Simulation summary

1. PNO in P32: LAK (remark: doubtful: it includes the strain energy of another functional's geometry) energy per atom referenced to the I212121 structure 22.16 meV/atom